According to ωB97M-V//r2SCAN+rVV10, the ligand transfer F* + AlCl2(CH3) → Cl* + AlFCl(CH3), which hands Cl to a top Sc atom (originally bonded to 5 F) on ScF3(100) (5-fold-coordinated site) (surface unit cell of 1.62 nm²) (remark: not checked against measurements) has an energy of the most strongly bound state found (relative to the separated reactants) of -3.51 eV and a reaction energy (from the most strongly bound state found to the separated products) of 3.25 eV.

According to r2SCAN+rVV10, the ligand transfer F* + AlCl3 → Cl* + AlFCl2, which hands Cl to a top Ga atom (originally bonded to 3 F and 2 O) on fluorinated β-Ga2O3(010), θ(F) = 11.6 nm⁻² (surface unit cell of 1.37 nm²) (remark: not checked against measurements; the surface is metastable, as it has a lower form) has an energy of the most strongly bound state found (relative to the separated reactants) of -3.21 eV and a reaction energy (from the most strongly bound state found to the separated products) of 2.59 eV.

At the r2SCAN+rVV10 level, the ligand transfer F* + AlH(CH3)2 → H* + AlF(CH3)2, which hands H to a top Al atom (originally bonded to 5 F) on amorphous AlF3 (1.39 nm² cell) (remark: not checked against measurements; one site of one small amorphous model) shows an energy of the most strongly bound state found (relative to the separated reactants) of -2.21 eV and a reaction energy (from the most strongly bound state found to the separated products) of 2.07 eV.